{"compound": "cubic AmBa2O6Pu", "space_group": "Fm-3m, #225", "method": "HSE06 hybrid DFT", "calculated least direct gap [eV]": 2.55}
{"compound": "monoclinic CrCsKO4", "space_group": "P2_1/m, #11", "method": "HSE06 hybrid DFT", "calculated least direct gap [eV]": 4.66, "calculated band gap with spin-orbit coupling [eV]": 4.66}
{"compound": "Ag2HfS3", "space_group": "Cmce", "method": "HSE06 hybrid DFT", "calculated least direct gap [eV]": 2.27, "calculated band gap with spin-orbit coupling [eV]": 1.95, "calculated least direct gap with spin-orbit coupling [eV]": 2.26}
{"compound": "hexagonal CoGaS7Sm3", "space_group": "P6_3, #173", "method": "HSE06 hybrid DFT", "remark": "4f levels left out", "calculated least direct gap [eV]": 1.97}
{"compound": "monoclinic KLiO6P2", "space_group": "P2_1/c, #14", "method": "r2SCAN meta-GGA", "calculated least direct gap [eV]": 6.11}
{"compound": "rhombohedral Cl4K6O", "space_group": "R-3c, #167", "method": "HSE06 hybrid DFT", "calculated least direct gap [eV]": 3.23, "calculated band gap with spin-orbit coupling [eV]": 3.23}
{"compound": "orthorhombic CsTl", "space_group": "Fddd, #70", "method": "HSE06 hybrid DFT", "calculated least direct gap [eV]": 0.60, "calculated band gap with spin-orbit coupling [eV]": 0.52, "calculated least direct gap with spin-orbit coupling [eV]": 0.52}
{"compound": "triclinic C6H3KN8O9", "space_group": "P-1, #2", "method": "HSE06 hybrid DFT", "calculated least direct gap [eV]": 3.08, "calculated band gap with spin-orbit coupling [eV]": 3.06}
{"compound": "orthorhombic GaNaO6Te2", "space_group": "Pbca, #61", "method": "HSE06 hybrid DFT", "calculated least direct gap [eV]": 4.36, "calculated band gap with spin-orbit coupling [eV]": 4.32, "calculated least direct gap with spin-orbit coupling [eV]": 4.32}
{"compound": "orthorhombic La2O5Zr", "space_group": "Pnma, #62", "method": "HSE06 hybrid DFT", "calculated least direct gap [eV]": 5.21, "calculated band gap with spin-orbit coupling [eV]": 5.20}
{"compound": "orthorhombic ClGaSe", "space_group": "Pnnm, #58", "method": "HSE06 hybrid DFT", "calculated least direct gap [eV]": 3.72, "calculated band gap with spin-orbit coupling [eV]": 3.63}
{"compound": "tetragonal Hf2N2O", "space_group": "I4/mmm, #139", "method": "GW (G0W0 from r2SCAN)", "calculated least direct gap [eV]": 3.75, "quasiparticle weight at valence top": 0.77, "quasiparticle weight at conduction bottom": 0.81, "calculated band gap with spin-orbit coupling [eV]": 3.39, "calculated least direct gap with spin-orbit coupling [eV]": 3.67}
{"compound": "orthorhombic C3H3F3NNaO3S", "space_group": "Pnma, #62", "method": "HSE06 hybrid DFT", "calculated least direct gap [eV]": 7.99, "calculated band gap with spin-orbit coupling [eV]": 7.76}
{"compound": "trigonal CdCl6MnPb", "space_group": "P-31c, #163", "method": "HSE06 hybrid DFT", "calculated least direct gap [eV]": 4.44, "calculated band gap with spin-orbit coupling [eV]": 3.69}
{"compound": "Ba3V2O7", "space_group": "I4/mmm", "method": "HSE06 hybrid DFT", "calculated least direct gap [eV]": 2.26}
{"compound": "tetragonal Bi4Br2O9Te2", "space_group": "P4mm, #99", "method": "HSE06 hybrid DFT", "calculated least direct gap [eV]": 3.42, "calculated band gap with spin-orbit coupling [eV]": 2.72, "calculated least direct gap with spin-orbit coupling [eV]": 3.22}